Computed values

compound  symmetry  method  result  observed
LuTi$_6$C$_3$O$_6$  P-31m, trigonal  r2SCAN  crystal density 5.46 g/cm³; cohesive energy (E$_{coh}$) 6.99 eV/atom; electronic density of states at the Fermi level N(E$_F$) 0.248 per eV per atom  -
calcium zirconium trioxide  R-3, rhombohedral  r2SCAN  crystal density 4.36 g/cm³; cohesive energy (E$_{coh}$) 6.84 eV/atom  CaZrO3 (perovskite type, Pnma): density = 4.621 g/cm³ (X-ray cell volume)
calcium aluminum selenide CaAl$_2$Se$_4$  P-3m1, trigonal  r²SCAN+rVV10  crystal density 3.79 g/cm³; decomposition energy (negative if stable) 93 meV per atom; cohesive energy (E$_{coh}$) 4.24 eV/atom  -
MoPoO$_5$  P2$_1$/c, monoclinic  r2SCAN  crystal density 6.70 g/cm³; cohesive energy (E$_{coh}$) 4.79 eV/atom  -
yttrium technetium silicide YTcSi$_2$  Cmcm, orthorhombic  r2SCAN  crystal density 5.52 g/cm³; cohesive energy (E$_{coh}$) 5.46 eV/atom; electronic density of states at the Fermi level N(E$_F$) 0.55 per eV per atom  -
Pb$_2$MoTe$_2$F$_{26}$  P-1, triclinic  r²SCAN+rVV10  crystal density 4.24 g/cm³; decomposition energy (negative if stable) 38 meV per atom; cohesive energy (E$_{coh}$) 3.56 eV/atom  -
burnt lime  P6$_3$/mmc, hexagonal  r2SCAN  crystal density 2.84 g/cm³; decomposition energy (negative if stable) 101 meV per atom; cohesive energy (E$_{coh}$) 5.58 eV/atom  CaO (Fm-3m): density = 3.32 g/cm³ (293 K, approximate), cohesive energy = 5.51 eV per atom
Sc15Hf6Hg4Cd2B36  C2/m  r²SCANh  crystal density 7.16 g/cm³; decomposition energy (negative if stable) 31 meV per atom  -
iridium osmium oxide IrOs$_2$O$_6$  Pbcn, orthorhombic  r2SCAN  crystal density 11.64 g/cm³; decomposition energy (negative if stable) 96 meV per atom; cohesive energy (E$_{coh}$) 5.43 eV/atom; electronic density of states at the Fermi level N(E$_F$) 0.46 per eV per atom  -
gold titanium nitride Au$_3$Ti$_7$N$_5$  P3m1, trigonal  r2SCAN  crystal density 9.11 g/cm³; cohesive energy (E$_{coh}$) 5.89 eV/atom; electronic density of states at the Fermi level N(E$_F$) 0.545 per eV per atom  -
ordered NiGe$_{0.5}$Si$_{1.5}$  P4/nmm, tetragonal  r2SCAN  crystal density 5.59 g/cm³; decomposition energy (negative if stable) 49 meV per atom; cohesive energy (E$_{coh}$) 4.82 eV/atom; electronic density of states at the Fermi level N(E$_F$) 0.32 per eV per atom  -
platinum aluminum tin germanide Pt$_8$AlSnGe$_6$  Pm, monoclinic  r2SCAN  crystal density 13.32 g/cm³; electronic density of states at the Fermi level N(E$_F$) 0.24 per eV per atom  -